Calculated properties

ScInN2 (P4/mmm), (110) surface, 4.6 Å film; WC; ionization energy 3.82 eV